Computed values

Task: estimate the DFT-r2SCAN result for a neutral N vacancy in Zn3Si8N10 in P21/m.
Answer: change in total supercell magnetisation on introducing a vacancy 0.15 μ_B